Calculated properties

Zn2HgMgTe4 [Aem2] by PET-OMAD-S+D3(BJ) (machine-learned potential) → formation energy -0.3 eV per atom
BaYSe2F [P4/mmm] by LDA → formation energy -2.6 eV per atom